Calculated properties

TbSnGe (space group Cmcm, no. 63), Ge_Sn + Sn_Ge antisite pair, charge: 0 by r2SCAN → site-exchange energy for two neighboring atoms 0.34 eV
IGZO (space group Cmcm, no. 63), Ga_Zn + Zn_Ga antisite pair, charge: 0 by r2SCAN → site-exchange energy for two neighboring atoms 0.51 eV
FeSi-type ruthenium monosilicide, Ru_Si + Si_Ru antisite pair, charge: 0 by r2SCAN → site-exchange energy for two neighboring atoms 2.69 eV
BaIn(BO$_{3}$)F$_{2}$ (space group P6$_{3}$/m, no. 176), B_In + In_B antisite pair, charge: 0 by r2SCAN (remark: ends as another defect, in which an exchanged atom lies far from the site that it was given) → site-exchange energy for two neighboring atoms 3.61 eV
Ge5Si11 (space group P1), Ge and Si on each other's sites, charge: 0 by r2SCAN → site-exchange energy for two neighboring atoms -0.01 eV
rhombohedral lanthanum aluminum oxide (space group R$\bar{3}$c, no. 167), Al_La + La_Al antisite pair, charge: 0 by r2SCAN → site-exchange energy for two neighboring atoms 9.02 eV
TiW$_{3}$ (space group P4/mmm, no. 123), Ti_W + W_Ti antisite pair, charge: 0 by r2SCAN → site-exchange energy for two neighboring atoms -0.42 eV
Gd$_{3}$ONSe$_{2}$ (space group C2/m, no. 12), N_O + O_N antisite pair, charge: 0 by r2SCAN → site-exchange energy for two neighboring atoms 0.32 eV
cobalt metatitanate (space group R$\bar{3}$, no. 148), Co_Ti + Ti_Co antisite pair, charge: 0 by r2SCAN+U → site-exchange energy for two neighboring atoms 1.10 eV
rynersonite (calcium metatantalate), Ca_Ta + Ta_Ca antisite pair, charge: 0 by r2SCAN → site-exchange energy for two neighboring atoms 3.80 eV
AgZn$_{2}$GaSe$_{4}$ (space group I$\bar{4}$2m, no. 121), Ag_Zn + Zn_Ag antisite pair, charge: 0 by r2SCAN → site-exchange energy for two neighboring atoms 0.32 eV
LaMgCu2 (space group P63/mmc), Cu and Mg on each other's sites, charge: 0 by r2SCAN → site-exchange energy for two neighboring atoms 0.57 eV
Gd5Lu3O12 (space group I212121), Gd and Lu on each other's sites, charge: 0 by r2SCAN → site-exchange energy for two neighboring atoms -0.03 eV
TiSnO$_{4}$ (space group I4$_{1}$md, no. 109), Sn_Ti + Ti_Sn antisite pair, charge: 0 by r2SCAN → site-exchange energy for two neighboring atoms -0.26 eV
Ge$_{2}$TeS (space group P2$_{1}$/m, no. 11), Ge_Te + Te_Ge antisite pair, charge: 0 by r2SCAN (remark: Another defect let the crystal relax to a form that is 6 meV per atom lower, so the crystal is unstable at 0 K) → site-exchange energy for two neighboring atoms 1.46 eV
rock-salt MgSe (space group Fm-3m), Mg and Se on each other's sites, charge: 0 by r2SCAN (remark: ends as another defect, in which an exchanged atom lies far from the site that it was given) → site-exchange energy for two neighboring atoms 8.55 eV
coloradoite (mercury(II) telluride), Hg_Te + Te_Hg antisite pair, charge: 0 by r2SCAN+rVV10 → site-exchange energy for two neighboring atoms 2.82 eV
Hg2CdS3 (space group Cc), Cd and Hg on each other's sites, charge: 0 by r2SCAN+rVV10 → site-exchange energy for two neighboring atoms -0.01 eV
strontium pyrotantalate (space group Cmc2$_{1}$, no. 36), Sr_Ta + Ta_Sr antisite pair, charge: 0 by r2SCAN → site-exchange energy for two neighboring atoms 3.95 eV
HfPtSi (space group Pnma, no. 62), Pt_Si + Si_Pt antisite pair, charge: 0 by r2SCAN → site-exchange energy for two neighboring atoms 2.69 eV
zinc-blende cadmium(II) selenide, Cd_Se + Se_Cd antisite pair, charge: 0 by r2SCAN+rVV10 → site-exchange energy for two neighboring atoms 4.92 eV
MgRuSn$_{4}$ (space group I4/mcm, no. 140), Mg_Sn + Sn_Mg antisite pair, charge: 0 by r2SCAN → site-exchange energy for two neighboring atoms 1.18 eV
LaCuW$_{2}$O$_{8}$ (space group P$\bar{1}$, no. 2), Cu_La + La_Cu antisite pair, charge: 0 by r2SCAN (remark: ends as another defect, in which an exchanged atom lies far from the site that it was given) → site-exchange energy for two neighboring atoms 2.12 eV
Ag2Al2SeS3 (space group C2), Ag and Al on each other's sites, charge: 0 by r2SCAN → site-exchange energy for two neighboring atoms 1.91 eV
CuIr$_{2}$O$_{6}$ (space group P4$_{2}$/mnm, no. 136), Cu_Ir + Ir_Cu antisite pair, charge: 0 by r2SCAN → site-exchange energy for two neighboring atoms 0.60 eV
Sr$_{6}$YCr(BO$_{3}$)$_{6}$ (space group R$\bar{3}$, no. 148), Sr_Y + Y_Sr antisite pair, charge: 0 by r2SCAN+U → site-exchange energy for two neighboring atoms 0.86 eV
tristrontium diarsenide (space group Pnma, no. 62), As_Sr + Sr_As antisite pair, charge: 0 by r2SCAN+rVV10 (remark: ends as another defect, in which an exchanged atom lies far from the site that it was given) → site-exchange energy for two neighboring atoms 4.20 eV
Pb2ZrTiO6 (space group I4mm), Ti and Zr on each other's sites, charge: 0 by r2SCAN → site-exchange energy for two neighboring atoms -0.06 eV
D019 yttrium trialuminide, Al_Y + Y_Al antisite pair, charge: 0 by r2SCAN → site-exchange energy for two neighboring atoms 3.42 eV
Sr2BN2Cl (space group Pnma), B and Sr on each other's sites, charge: 0 by r2SCAN (remark: ends as another defect, in which an exchanged atom lies far from the site that it was given) → site-exchange energy for two neighboring atoms 5.29 eV
double perovskite tricalcium tellurate, Ca_Te + Te_Ca antisite pair, charge: 0 by r2SCAN → site-exchange energy for two neighboring atoms 5.51 eV
TiGeSi (space group C2/c, no. 15), Ge_Si + Si_Ge antisite pair, charge: 0 by r2SCAN → site-exchange energy for two neighboring atoms -0.05 eV